Calculated properties

compound; symmetry; case; theory; maximum long-time d-shell magnetic moment in the paramagnetic phase [Bohr magnetons]; largest unscreened (instantaneous) d-shell local moment [Bohr magnetons]
HfNbO4; #113; -; PBEsol+DMFT; 0.673; 1.488
CoMn2Sn(110) surface; #216; 8.4 Å film; PBEsol+DMFT; 3.836; 3.933